DFT results

Within PBEsol, Ta2NbB4 in Immm (on the lattice of Ta2VB4) is found to have an electron-phonon resistivity at 300 K of 7.0 uOhm cm. InGa2BAs4 in R3m (-2.4% (0001) biaxial strain) was studied in r2SCAN, where its cell volume per atom equals 21.1 Å3/atom. Mg2ScNbO6 in Fm-3m was studied in MACE-MPA-0 (machine-learned potential), where its wavenumber of the lowest-lying optical phonon at the Brillouin zone centre (negative if imaginary) equals -283.9 cm-1. Within vdW-DF-cx, K2La2SSe3 in P3m1 is found to have a CBM effective mass of 0.64 m_e. Within SOGGA, Ru2CoAl4 in R-3m (-2% axial strain in the [11-20] direction) is found to have a D(E) averaged from about 0.2 eV below to about 0.2 eV above E_F of 0.511 states/eV per atom, a strain energy of 3.586 meV/atom and a uniaxial tensile stress (negative in compression) of -3.878 GPa. HgCdSe2 in Cm was studied in Stillinger-Weber (force field), where its cell volume per atom equals 27.9 Å3/atom. Rh2In3 in P-3m1 (-1.6% uniaxial strain along [0001]) was studied in r2SCAN, where its lattice parameter a equals 4.508 angstrom, its c-axis lattice parameter equals 5.406 angstrom, its mass per unit volume equals 9.602 g/cc, its avg. NN distance r_NN equals 2.697 angstrom, its shortest bond length from In to its first coordination sphere equals 2.690 angstrom and its longest center-to-vertex distance in the In coordination polyhedron equals 3.226 angstrom. CsNaCdO2 in C2/m was studied in WC (remark: doubtful: it includes the strain energy of another functional's geometry), where its formation enthalpy equals -1.27 eV/atom.